Computed values

Ru₄NbTaTi₂ (P4/mmm)
functional: GGA-PBE
volume: 15.3 Å3/atom